- CaMgAgEu [F-43m]: HSE06 (remark: not the ground state) total magnetic moment per atom 2.0 μB per atom
- Al3InP3As [Pmm2]: GGA-PBEsol (remark: without LO-TO splitting) highest optical phonon frequency at Γ 434 cm⁻¹